DFT results

Q: What does DFT-r2SCAN give for Ba2Pt3RhO12 (R-3m)?
A: The states at the Fermi level is 0.26 per eV per atom.

Q: What does DFT-r2SCAN give for Ti2VAl (P4/mmm)?
A: The states at the Fermi level is 0.99 per eV per atom.

Q: What does DFT-r2SCAN give for MgRh3B (Pm-3m)?
A: The states at the Fermi level is 0.64 per eV per atom.

Task: estimate the DFT-r2SCAN result for Au2Ge3 (P63/mmc).
Answer: states at the Fermi level 0.36 per eV per atom